DFT results

ωB97X-D3(BJ) gives gaseous Sb(NH2)⁺ (doublet, cation of: amidoantimony) an energy of zero-point vibrations of 0.676 eV.
ωB97X-D3(BJ) predicts that gaseous AcOEt⁻ (doublet, in loosely held pieces, anion of: ethyl acetate) (remark: the ion is at best metastable) has an energy of zero-point vibrations of 2.967 eV.
ωB97X-D3(BJ) gives gaseous SiMe2Ph⁺ (singlet, cation of: dimethyl(phenyl)silicon) an energy of zero-point vibrations of 4.523 eV.
ωB97X-D3(BJ) gives gaseous Pt(MeCp)Me3⁺ (doublet, cation of: trimethyl(methylcyclopentadienyl)platinum) an energy of zero-point vibrations of 6.090 eV.
ωB97X-D3(BJ) gives gaseous GaH(OtBu) (name: (tert-butoxo)hydridogallium) an energy of zero-point vibrations of 3.585 eV.
ωB97X-D3(BJ) gives gaseous Ta(iPr)Cl4⁺ (doublet, cation of: tetrachloro(isopropyl)tantalum) an energy of zero-point vibrations of 2.657 eV.
ωB97X-D3(BJ) predicts that gaseous GeMe3(CH2tBu) (name: trimethyl(neopentyl)germane) has an energy of zero-point vibrations of 7.116 eV.
ωB97X-D3(BJ) predicts that gaseous Fe(CO)3 (name: tricarbonyliron) has an energy of zero-point vibrations of 0.638 eV, a lowest harmonic vibrational frequency of 64 1/cm and a highest harmonic frequency ω_max of 2187 1/cm.